Computed values

Formula, Space group, Case, Theory, Calculated HOMO-LUMO gap [eV]
BiAgBa, #194, "phosphorus on the bismuth site, 1 in 8", hybrid DFT (HSE06), 0.058